* cubic Fe₂IrGa (F4̄3m): r2SCAN+rVV10 shear modulus 52 GPa, Young's modulus 144 GPa